formula  symmetry  functional  centre wavenumber of the strongest Raman band [cm-1]  Raman peak area percent (strongest line)  scattering efficiency of the strongest Raman line [×10⁻⁹ per cm per sr]  sum of the scattering efficiencies of all Raman lines [×10⁻⁹ per cm per sr]  average electronic contribution to the dielectric constant
BiTiSbO6  P312  r²SCAN  666  32  480  1500  5.40
AuAl5Te8  P-42m  r²SCAN+rVV10 and r²SCAN  108  42  5500  13000  8.04
C3H4KN7O  P21  r²SCAN+rVV10 and r²SCAN  1597  15  150  960  2.65
HfZrSi2O8  I-4m2  r²SCAN  1018  33  80  240  3.79
CuAu-ordered GaAlAs2  P-4m2  r²SCAN  248  44  1000  2300  9.73
CdGaAsS  R3m  r²SCAN  257  60  2600  4300  8.44
AgAlSiSe4  I-4  r²SCAN+rVV10 and r²SCAN  181  20  940  4600  6.35
BaCaMgSbAs  Cmc2_1  r²SCAN+rVV10 and r²SCAN  88  28  1100  3900  8.52